Calculated properties

r²SCAN predicts that rhombohedral mercury lead fluoride HgPbF₆ (space group R-3) has a lowest ω_opt(Γ) (< 0 if imaginary) of 67.29 1/cm, a mean electronic dielectric constant ε∞ of 2.862 and a static refractive index n(0) averaged over directions of 1.692. SCAN gives orthorhombic zirconium monogermanide (ZrGe) (space group Cmcm) ((001) biaxial strain, ε = -3%) a near-Fermi-level density of states (DOS, window half-width ≈ 0.2 eV) of 0.299 states/eV per atom, a mean Fermi velocity ⟨vF⟩ of 4.650 10⁵ m/s, an energy relative to the unstrained structure of 25.90 meV/atom and a mean in-plane stress σ∥ (positive = tensile) of -7.560 GPa. r²SCAN gives orthorhombic barium cadmium lanthanum oxide BaCdLa₂O₅ (space group Immm) (lattice fixed to that of BaMgLa₂O₅) (remark: without LO-TO splitting) a maximum zone-center phonon frequency (no LO-TO splitting) of 943 1/cm. MS-B86bl predicts that BaSrGaGe (space group Amm2) has a V/N of 33.3 Å³/atom. HSE06 gives tetragonal tungsten trioxide (WO₃) (space group P-42₁m) ((001) biaxial strain, ε = -1.5%) a calculated direct gap Eg,dir of 2.163 eV. As measured, unstrained WO3 (P21/c) has a smallest direct gap of 3.5 eV (direct optical gap, photoelectrochemical). HSE06 predicts that orthorhombic ordered Ge₀.₇Si₀.₃ (space group Imm2) has a calculated direct gap Eg,dir of 0.922 eV and a directionally averaged hole effective mass (harmonic mean) of 0.132 m_e. r²SCAN predicts that tetragonal intermetallic Y₂PdRh (space group P4/mmm) has a near-Fermi-level density of states (DOS, window half-width ≈ 0.2 eV) of 0.599 states/eV per atom, a mean Fermi velocity ⟨vF⟩ of 5.445 10⁵ m/s, an orientationally averaged unscreened plasma frequency of 5.552 eV, an unscreened plasma frequency along c of 5.921 eV, a ρ × λ (directional average) of 10.94 10⁻¹⁶ Ω m² and a product of resistivity and electron mean free path in the ab plane of 11.14 10⁻¹⁶ Ω m². r²SCAN+D3(BJ)-ATM predicts that orthorhombic vanadium copper sulfide V₂CuS₄ (space group Imm2) has a near-Fermi-level density of states (DOS, window half-width ≈ 0.2 eV) of 0.665 states/eV per atom. PBEsol predicts that tetragonal zirconium copper silicide ZrCuSi₂ (space group P4/nmm) (remark: without LO-TO splitting) has a maximum zone-center phonon frequency (no LO-TO splitting) of 365 1/cm. r²SCAN predicts that orthorhombic Au₂CdSiS₄ (space group Pmn2₁) (lattice fixed to that of Au₂ZnSiS₄) has an average distance from each atom to its closest neighbor of 2.233 Å and a ⟨dNN⟩ (Cd site, 4-fold coordination) of 2.589 Å. PBEsol predicts that trigonal potassium yttrium sulfide KYS₂ (space group P-3m1) has a formation energy from the elements of -1.91 eV per atom. r²SCAN predicts that CaEu3Sn8 (space group P-3m1) has a V/N of 31.2 Å³/atom.